DFT (LDA) predicts that NbSSe [Cm, No. 8] (remark: doubtful: it includes the strain energy of another functional's geometry) has a ΔE_f of -1.06 eV per atom.
SCAN gives Ta2MoWCN [Pm] (1 + 1 superlattice) (remark: doubtful: it includes the strain energy of another functional's geometry) a ΔE_f of -0.41 eV per atom.
PET-OMat-S+D3(BJ) (machine-learned potential) predicts that ordered GaP0.5Sb0.5 [P-4m2, No. 115] has a ΔE_f of -0.18 eV per atom.
DFT (LDA) gives ordered GeS0.25Se0.75 [Pm, No. 6] (remark: doubtful: it includes the strain energy of another functional's geometry) a ΔE_f of -0.24 eV per atom.
SevenNet-0 (machine-learned potential) predicts that Cu3Sn [P63/mmc, No. 194] has a ΔE_f of -0.01 eV per atom. In experiments on Cu3Sn (phase not stated), the formation enthalpy is -8 kcal/mol.
DFT-PBEsol predicts that H2CaCdO2Cl2 [P3m1, No. 156] (1/1 SL) (remark: doubtful: it includes the strain energy of another functional's geometry) has a ΔE_f of -1.67 eV per atom.
DFT-PBEsol gives NiAgCu2 [I4/mmm] a ΔE_f of 0.13 eV per atom.
DFT-r2SCAN gives HgPbMg2Se4 [P3m1, No. 156] (3/3 SL) a ΔE_f of -0.88 eV per atom.
MACE-MPA-0 (machine-learned potential) predicts that TiPdPtNiSi4 [Pm, No. 6] (1/1 SL) has a ΔE_f of -0.52 eV per atom.
DFT-PBEsol gives ordered Mg0.5Zn0.5O [Pmc21, No. 26] a ΔE_f of -2.11 eV per atom.
MACE-MPA-0 (machine-learned potential) gives MnCdAsI [P3m1, No. 156] a ΔE_f of -0.12 eV per atom.
PET-OMat-S (machine-learned potential) gives In2Al4As4BiP [P3m1, No. 156] (1/1 SL) a ΔE_f of -0.28 eV per atom.
DFT-PBE gives MnFe2Ni [Pmmm, No. 47] a ΔE_f of 0.05 eV per atom.
DFT (LDA) predicts that cubic cesium germanium bromide (remark: doubtful: it includes the strain energy of another functional's geometry) has a ΔE_f of -1.40 eV per atom.
DFT-PBEsol predicts that YTaSiGe [Pc, No. 7] (2/2 SL) has a ΔE_f of -0.54 eV per atom.
PET-MAD-S 1.6 (machine-learned potential) predicts that Cd3ZnS2TeSe [Pm] (1 + 1 superlattice) has a ΔE_f of -0.72 eV per atom.